Calculations on the aqueous half-reaction [MoO2F3(OH)]²⁻ + e⁻ ⇌ [MoO2F3(OH)]³⁻ with ωB97M-V/C-PCM//B3LYP-D4 with no outer waters and a literature proton hydration energy (remark: the same calculation in ωB97M-V/SMD missed its lab check) yield a standard reduction potential vs. SHE of -1.48 V.